With OFR2, we obtain for orthorhombic GeMoSi2Ti4 (Imm2, no. 44) (biaxially strained by +1.2% in the (001) plane) an electronic density of states near the Fermi level (within about 0.2 eV) of 0.611 states/eV per atom.
Calculations on triclinic C6H8Cl6Cu2N4 (P-1, no. 2) (biaxially strained by -2.4% in the (001) plane) with r2SCAN+D3(BJ) (remark: not the ground state) yield a net spin moment of 0.1 Bohr magnetons per atom.
Calculations on Cu2O (Fd-3m) with r2SCAN+rVV10 yield a computed lowest direct bandgap of 1.246 eV. Experiment gives Cu2O (Pn-3m) a band gap of 2.0 eV (bulk).
Calculations on rhombohedral O6ScY3 (R3, no. 146) (+1.6% axial strain along [0001] at fixed cross-section) with HSE06 yield a computed band-gap energy of 6.3 eV.
Calculations on trigonal Ag3Cu4Sn3 (P3m1, no. 156) (biaxially strained by -1.5% in the (0001) plane) with r²SCAN yield a strain perpendicular to the (0001) plane of 1.774 %.
Calculations on triclinic C12H8N2Se4 (P-1, no. 2) with r2SCAN+D3(BJ)-ATM yield an average volume per atom of 12 A^3/atom.
Calculations on rhombohedral Hf2Mn3Ta (R-3m, no. 166) with r²SCAN yield a vt (polycrystal) of 2.466 km s⁻¹ and a Debye temperature from elastic wave velocities of 323.0 K.
Calculations on cubic Au3HfNaTe4 (P-43m, no. 215) with r²SCAN yield a ρ of 7.754 g/cm3, a mean nearest-neighbour distance of 2.772 angstrom, a cell length a of 6.534 angstrom and an average distance from the Hf site to its 4 nearest neighbors of 2.725 angstrom.
With PET-OMat-S (machine-learned potential), we obtain for monoclinic Hg5S3Se2SnTe (Cm, no. 8) an enthalpy of formation of -0.1 eV atom⁻¹.
With r²SCAN, we obtain for AlB2-type TiB2 (P6/mmm) (+2.25% shear strain between [1-100] and [11-20]) an electronic density of states near the Fermi level (within about 0.2 eV) of 0.129 states/eV per atom, a strain energy Es of 4.125 meV per atom and a stress in shear of 6.897 GPa.
With r²SCAN, we obtain for monoclinic Ag8TiZr (C2/m, no. 12) a Debye temperature from elastic wave velocities of 243.8 K.
With optB88-vdW, we obtain for triclinic As2F12Zn (P-1, no. 2) (pressurized to 6 GPa) a conduction-band effective mass of 0.72 m₀.